First-principles data

Q: What does rVV10 give for InGeO3 [No. 162]?
A: The electron effective mass is 0.21 m₀.

Task: estimate the DFT (LDA) result for Pt3Ni2In [No. 123] (constrained to the Pt3Ni2Au lattice).
Answer: near-Fermi-level density of states (DOS, window half-width ≈ 0.2 eV) 1.146 states/eV per atom, spin polarisation in the vicinity of the Fermi level -39.95 % and maximum spin magnetic moment on a single atom 0.541 μ_B

Q: What does DFT-r2SCAN give for HfZr3Pd2 [No. 99] (at a pressure of 2 GPa)?
A: The near-Fermi-level density of states (DOS, window half-width ≈ 0.2 eV) is 0.642 states/eV per atom.

Q: What does SevenNet-0 (machine-learned potential) give for Ni2AuAl [No. 123]?
A: The polycrystalline shear modulus in the Voigt-Reuss-Hill approximation is 46.07 GPa, the Young's modulus E in the Hill approximation is 125.9 GPa, the elastic stiffness coefficient c11 is 194.4 GPa, the elastic stiffness coefficient c12 is 125.9 GPa, the elastic stiffness coefficient c13 is 144.0 GPa and the elastic stiffness coefficient c33 is 207.3 GPa.

Task: estimate the SevenNet-l3i5 (machine-learned potential) result for Cu2PS4 [No. 121] (biaxially strained by -1.2% in the (001) plane).
Answer: strain energy 0.369 meV/atom and average in-plane normal stress (+ tensile, − compressive) -0.244 GPa

Q: What does MACE-MPA-0 (machine-learned potential) give for HfZrO4 [No. 7]?
A: The E_f is -3.6 eV/atom.

Task: estimate the PET-OMat-S (machine-learned potential) result for Cd3SSeTe [No. 44].
Answer: lowest optical phonon frequency at Γ (imaginary shown as negative) 35.24 cm-1

Q: What does PET-OMAD-S (machine-learned potential) give for Ba2Ag [No. 139]?
A: The lowest optical phonon frequency at Γ (imaginary shown as negative) is 47.81 cm-1.

Q: What does DD-PBE0 give for MgCaS2 [No. 166]?
A: The computed smallest direct gap is 5.050 eV.

Q: What does DFT-r2SCAN give for Ni2GaAl [No. 194]?
A: The E_f is -0.5 eV/atom.

Task: estimate the sX-LDA result for cubic perovskite BaFeO3.
Answer: maximum spin magnetic moment on a single atom 4.443 μ_B

Task: estimate the BEEF-vdW result for CaTl2GeSe4 [No. 121].
Answer: E_f -0.8 eV/atom

Q: What does DFT-HSE06 give for Ti4ZnAlN2 [No. 187]?
A: The volume per atom is 13 Å³/atom.

Q: What does DFT-PBEsol give for SnGe3 [No. 63]?
A: The E_f is 0.0 eV/atom.

Task: estimate the DFT-r2SCAN result for Sr3Se2Te [No. 164].
Answer: volume per atom 33 Å³/atom

Q: What does SCAN+rVV10 give for LaPtSi [No. 109] (biaxially strained by -1.5% in the (001) plane)?
A: The computed bandgap energy is 0.0 eV.
As measured, unstrained LaPtSi (tI12, I41md) has a band gap of 0 eV (a metal, no gap).

Q: What does PET-OMat-S (machine-learned potential) give for Zr2Pt2GaP [I-42d]?
A: The K_0 is 140 GPa.

Task: estimate the LAK result for Sc2Se2Te [No. 71].
Answer: computed smallest direct gap 1.674 eV

Task: estimate the PET-OMat-S (machine-learned potential) result for ZnCd3STe3 [R3m].
Answer: volume per atom 32 Å³/atom

Task: estimate the DFT-HSE06 result for Co2Ni2AsP [No. 74] (remark: doubtful: the average over energy may be far from the value at the Fermi level itself, and can even change the other way).
Answer: near-Fermi-level density of states (DOS, window half-width ≈ 0.4 eV) 0.200 states/eV per atom

Q: What does r2SCAN+rVV10 give for Sr2Cr3As2O2 [No. 119] (at a pressure of 4 GPa)?
A: The total magnetic moment per atom is 0.3 μB per atom.

Task: estimate the DFT-HSE06 result for Sc3InN4 [No. 139].
Answer: volume per atom 12 Å³/atom

Q: What does r2SCAN+D3(BJ) give for HgTeS2 [No. 12]?
A: The frequency of the highest optical mode at Γ in the computed cell is 351.5 cm-1.

Q: What does DFT-PBEsol give for NbRuIrCo [No. 47] (at a pressure of 3 GPa)?
A: The lowest optical phonon frequency at Γ (imaginary shown as negative) is 149.1 cm-1.

Task: estimate the DFT-r2SCAN result for NiCuP2 [No. 164].
Answer: near-Fermi-level density of states (DOS, window half-width ≈ 0.4 eV) 0.315 states/eV per atom

Task: estimate the DFT-PBEsol result for ZrRu2Ge [Fm-3m].
Answer: K_0 229 GPa

Task: estimate the DFT-PBEsol result for Si3CSn2 [No. 44].
Answer: near-Fermi-level density of states (DOS, window half-width ≈ 0.2 eV) 0.188 states/eV per atom, polycrystalline shear modulus in the Voigt-Reuss-Hill approximation 36.53 GPa, Young's modulus E in the Hill approximation 95.81 GPa, VRH Poisson's ratio 0.311, empirically predicted hardness H_V 5.516 GPa and isotropic aggregate V_P 5.426 km/s

Task: estimate the SOGGA result for RhPdZnAl [No. 99].
Answer: K_0 193 GPa

Task: estimate the r2SCAN-L result for LaTiPt2Al [No. 119].
Answer: E_f -1.0 eV/atom

Task: estimate the PET-OMat-S (machine-learned potential) result for monoclinic ZrO2 (-3.6% [010] uniaxial strain, lateral dimensions fixed).
Answer: strain energy 15.46 meV/atom and applied uniaxial stress (σ > 0 for tension) -11.31 GPa

Q: What does SCAN+rVV10 give for GaAuO3 [No. 65]?
A: The volume per atom is 11 Å³/atom.

Task: estimate the DFT-PBEsol result for RuIr [No. 51].
Answer: room-temperature resistivity 8 μΩ·cm